DFT results

Compound & Space group & Case & Functional & Remark & Result \\
\hline
ZrZnAl$_2$ & P4/mmm, No. 123 & - & MS-PBEl & - & formation energy per atom -0.5 eV atom⁻¹ \\
rutile-type ZrO2 & P42/mnm & +3% biaxial strain in the (001) plane, other dimensions held & MS-PBEl & - & elastic strain energy 26.63 meV per atom; direction-averaged in-plane stress σ$_{ip}$ (positive for tension) 10.47 GPa \\
Y$_3$LuZn$_2$In$_2$ & I4mm, No. 107 & - & PBEsol & - & longitudinal wave velocity of the polycrystalline aggregate 4.065 km/s; polycrystalline shear wave velocity 2.299 km/s; Debye temperature (elastic) 266.8 K \\
Sn$_2$As$_2$Te$_5$ & P$\bar{3}$m1, No. 164 & under biaxial strain of -1% in the (0001) plane & revPBE0 & doubtful & calculated smallest direct gap 0.802 eV \\